Simulation summary

[LAK ΔSCF on r2SCAN geometries] melt-quenched amorphous InGaZnO₄ (quench rate 3 K/ps), O atom (of a hydroxyl; neighbours Ga at 2.03 Å (which has 5 O), In at 2.26 Å (6 O), Zn at 2.38 Å (5 O); H at 0.968 Å; 0.97 Å from the defect) at interstitial H (charge +1; as a hydroxyl; nearest metals Ga at 2.5 Å, Zn at 2.7 Å, Zn at 2.7 Å, In at 2.8 Å and Zn at 2.8 Å) (remark: a learned potential made the glass; without the cell's charged background, about 0.2 eV higher per unit of positive charge): O 1s binding energy relative to the average for oxygen in the defect-free film = 1.64 eV
[HSE06 ΔSCF on r2SCAN geometries] amorphous oxide of In and Zn in the atomic ratio 1:2, O atom (of a hydroxyl; neighbours Zn at 1.94 Å (which has 4 O), In at 2.33 Å (4 O), In at 2.47 Å (7 O); H at 0.976 Å; 0.98 Å from the defect) at interstitial H (charge -1; as a hydroxyl; nearest metals Zn at 2.4 Å, Zn at 2.5 Å, In at 2.6 Å, In at 2.6 Å and In at 2.8 Å) (remark: a learned potential made the glass; it may ionize in a larger cell; metals trap two of the electrons, and in HSE06 such forms are almost never as stable as charge +1; includes a lasting rearrangement of the glass; without the cell's charged background, about 0.2 eV higher per unit of positive charge): O 1s binding energy relative to the average for oxygen in the defect-free film = 0.64 eV
[HSE06 ΔSCF on r2SCAN geometries] amorphous In-Ga-Zn-O (In:Ga:Zn = 2:3:1), O atom (of a hydroxyl; neighbours Ga at 1.86 Å (which has 4 O), Ga at 2.18 Å (5 O); H at 0.990 Å; 0.99 Å from the defect) at interstitial H (charge -1; as a hydroxyl; nearest metals Ga at 2.5 Å, Ga at 2.6 Å, Ga at 2.6 Å, In at 2.9 Å and In at 2.9 Å) (remark: a learned potential made the glass; it may ionize in a larger cell; metals trap two of the electrons, and in HSE06 such forms are almost never as stable as charge +1; without the cell's charged background, about 0.2 eV higher per unit of positive charge): O 1s binding energy relative to the average for oxygen in the defect-free film = 0.70 eV
[r2SCAN ΔSCF] low quartz (O₂Si), B substituting for Si next to an O vacancy defect (B_Si–Vac_O), charge +1, atom: O with 3 Si at 1.77 to 1.82 Å, 1.8 Å from the defect (remark: such values missed their lab check; an unsure alignment): ΔE_B(O 1s) relative to the perfect crystal = 2.99 eV, initial-state O 1s binding-energy shift with respect to the pristine crystal = 3.38 eV
[HSE06 ΔSCF on r2SCAN geometries] amorphous In-Ga-Zn-O (In:Ga:Zn = 1:3:2), O atom (neighbours Ga at 1.84 Å (which has 4 O), Ga at 1.86 Å (5 O), Zn at 1.91 Å (5 O)), quenched structure 3, no defects (remark: not checked against measurements; a learned potential made the glass): O 1s binding energy relative to the average for oxygen in the defect-free film = 0.07 eV
[PBEsol ΔSCF on HSE06 geometries] a-SiO₂/β-Ga₂O₃(010), O atom (bonded to 3 Ga at 1.83 to 1.93 Å; 5.3 Å into the β-Ga2O3 from the interface) in a stack (remark: atoms' shifts narrowly missed their lab check; one small model of the interface): O 1s core-level shift relative to the mean binding energy inside the β-Ga₂O₃ = 0.08 eV, initial-state part of the O 1s shift (relative to the mean line inside the β-Ga2O3) = -0.05 eV, final-state (screening) part of the O 1s shift (relative to the mean line inside the β-Ga2O3) = 0.13 eV
[HSE06 ΔSCF] HfO₂/SiO₂ (IL)/Si(001), O atom (bonded to 2 Si at 1.65 to 1.66 Å with an angle of 137°; 2.4 Å from the defect's centre; 0.1 Å into the Si from the Si/SiO2 interface at the channel's upper face) at a Si dangling bond (backed by two Si and one O) with added Br (charge 0; 0.2 Å into the Si from the Si/SiO2 interface at the channel's upper face) in a stack (remark: atoms' shifts narrowly missed their lab check; one small model of the interface; includes this model's interface dipole): O 1s core-level shift relative to the mean binding energy inside the defect-free amorphous SiO₂ on the channel's upper face = -0.84 eV
[r2SCAN ΔSCF] amorphous oxide of In and Zn in the atomic ratio 1:1, O atom (neighbours Zn at 2.05 Å (which has 4 O), Zn at 2.07 Å (4 O), In at 2.26 Å (6 O), In at 2.37 Å (6 O); 3.35 Å from the defect) at an O vacancy holding one H (charge -1; as H on metal; the missing O was bonded to 4 In; nearest metals In at 1.9 Å, In at 2.1 Å, In at 2.3 Å, In at 2.6 Å and Zn at 3.1 Å) (remark: not checked against measurements; a learned potential made the glass; it may ionize in a larger cell; metals trap two of the electrons, and in HSE06 such forms are almost never as stable as charge +1; without the cell's charged background, about 0.2 eV higher per unit of positive charge): O 1s binding energy relative to the average for oxygen in the defect-free film = -0.73 eV
[PBEsol ΔSCF on r2SCAN geometries] cubic O₃Y₂ in Ia-3, cubic, Ge substituting for Y (Ge_Y), charge +1, on the Y site with 6 O at 2.25 to 2.33 Å, atom: O with 1 Ge at 1.82 Å and 3 Y at 2.50 to 2.55 Å, 1.8 Å from the defect (remark: such values missed their lab check): ΔE_B(O 1s) relative to the perfect crystal = 1.12 eV
[LAK ΔSCF on r2SCAN geometries] amorphous In-Ga-Zn-O (In:Ga:Zn = 3:1:2), O atom (neighbours Zn at 1.98 Å (which has 4 O), In at 2.14 Å (6 O), In at 2.23 Å (6 O), In at 2.24 Å (6 O)), quenched structure 2, no defects (remark: not checked against measurements; a learned potential made the glass): O 1s binding energy relative to the average for oxygen in the defect-free film = -0.07 eV
[PBEsol ΔSCF on r2SCAN+rVV10 geometries] bare Ru(0001) surface, O atom (in MoO2; bonded to Mo) of the adsorbed product of the step MoO2Cl* → MoO2* + Cl* (earlier: MoO2Cl2 dissociates at its bond to Cl), adsorbed at an areal density of 0.99/nm² (remark: not checked against measurements; the product may have lower forms): ΔBE(O 1s) vs. O bonded to Mo in MoO₂Cl₂(g) (adsorbate-free surface work function Φ added) = -4.18 eV
[r2SCAN ΔSCF] HfO₄Zr in Pc, monoclinic, Cu substituting for Hf (Cu_Hf), polar orthorhombic phase, Hf and Zr in alternate (001) planes, charge -3, atom: O with 2 Zr at 2.05 to 2.17 Å and 1 Hf at 2.07 Å, 3.1 Å from the defect (remark: such values missed their lab check): ΔE_B(O 1s) relative to the same site in the perfect lattice = -1.13 eV, O 1s XPS chemical shift vs. the mean of all oxygen sites in the defect-free crystal = -0.91 eV, initial-state O 1s binding-energy shift with respect to the corresponding site in the pristine crystal = -1.06 eV, final-state term of the O 1s CLS (referenced to the equivalent site in the defect-free bulk) = -0.07 eV
[LAK ΔSCF on r2SCAN geometries] amorphous In-Ga-Zn-O (In:Ga:Zn = 3:1:1), O atom (neighbours Zn at 1.93 Å (which has 4 O), Zn at 1.94 Å (4 O), Zn at 1.96 Å (4 O), In at 2.09 Å (5 O); 2.98 Å from the defect) at an O vacancy (charge +2; the missing O was bonded to 2 In and 2 Zn; nearest metals Zn at 2.2 Å, Zn at 2.7 Å, In at 2.9 Å, Ga at 3.1 Å and Ga at 3.1 Å) (remark: not checked against measurements; a learned potential made the glass; without the cell's charged background, about 0.2 eV higher per unit of positive charge): O 1s binding energy relative to the average for oxygen in the defect-free film = 0.37 eV
[PBEsol ΔSCF on HSE06 geometries] amorphous Al2O3 on amorphous InGa3Zn2O8, O atom (bonded to 1 Ga at 1.87 Å, 1 Hf at 1.97 Å and 1 Zn at 2.01 Å; bonded to the added Hf; 1.4 Å into the amorphous InGa3Zn2O8 from the interface) at Hf on Ga's site with added H (charge +2; 2.5 Å into the amorphous InGa3Zn2O8 from the interface) in a stack (remark: atoms' shifts narrowly missed their lab check; one small model of the interface; includes a wider rearrangement of the stack): O 1s BE shift (reference: mean peak position inside the amorphous InGa₃Zn₂O₈, defect absent) = -0.12 eV, initial-state (IS) core-level shift ΔE_IS of O 1s, with the mean binding energy inside the defect-free amorphous InGa₃Zn₂O₈ taken as zero = -0.28 eV, O 1s CLS, screening part (ref. mean line inside defect-free a-InGa₃Zn₂O₈) = 0.16 eV
[HSE06 ΔSCF] Al₂O₃-covered Al₀.₂₅Ga₀.₇₅N(0001), O atom (bonded to 3 Al at 1.78 to 1.86 Å; 5.3 Å from the defect's centre; 3.4 Å into the amorphous Al2O3 from the interface at the Ga face (0001) of Al0.25Ga0.75N) at an O vacancy (charge 0; 4.8 Å into the amorphous Al2O3 from the interface at the Ga face (0001) of Al0.25Ga0.75N) in a stack (remark: atoms' shifts narrowly missed their lab check; one small model of the interface; the glass has partly ordered; atoms move off their sites): O 1s binding energy shift with respect to the same atom without the defect = 0.17 eV
[r2SCAN ΔSCF on HSE06 geometries] amorphous La2O3 on amorphous HfO2, O atom (bonded to 1 Hf at 2.00 Å and 3 La at 2.51 to 2.63 Å; 1.3 Å into the amorphous La2O3 from the interface) in a stack (remark: atoms' shifts narrowly missed their lab check; one small model of the interface): O 1s CLS vs. mean BE inside a-La₂O₃ = 0.66 eV